When monoclinic Ba$_2$Ga$_2$O$_5$ (C2/m) is calculated with DFT (LDA) (remark: doubtful: it includes the strain energy of another functional's geometry), the heat of formation is -2.49 eV/atom.

We ran hybrid DFT (HSE06) on an In substitutional on Ge (In$_\text{Ge}$) (site 4 of 8) in monoclinic SnGe$_8$C (Cm) (1 out of 24) and found that its D(E) averaged from about 0.4 eV below to about 0.4 eV above E$_F$ is 0.098 states/eV per atom.

We ran DFT-PBEsol on tetragonal Sc$_4$In$_2$O (I4/mmm) and found that its heat of formation is -1.18 eV/atom.

When a Cu substitutional on Pd (Cu$_\text{Pd}$) (10-fold site) in triclinic Pd$_5$S$_2$ (P$\bar{1}$) (1 out of 20) is calculated with rev-vdW-DF2 (remark: doubtful: the average over energy may be far from the value at the Fermi level itself, and can even change the other way), the D(E) averaged from about 0.4 eV below to about 0.4 eV above E$_F$ is 0.600 states/eV per atom.

We ran DFT-PBEsol on an Al substitutional on Hg (Al$_\text{Hg}$) in orthorhombic HgZn$_3$O$_4$ (Pmn2$_1$) (1 out of 4) and found that its ΔE$_{sub}$ is -5.86 eV.

We ran DFT (r2SCAN) on the double perovskite La$_2$ZnRhO$_6$ (010) surface (8.5 Å thick film) and found that its electron affinity is 5.03 eV.

When tetragonal SnGe$_2$SiSe$_8$ (P$\bar{4}$) is calculated with hybrid DFT (HSE06), the calculated width of the largest electronic gap close to E$_F$ is 2.692 eV and the calculated E$_{LUMO}$ − E$_{HOMO}$ is 2.692 eV.

We ran DFT (r2SCAN) on a 2D slab of Co$_2$TeO$_3$Cl$_2$ and found that its maximum atom-resolved spin moment is 2.623 μ_B.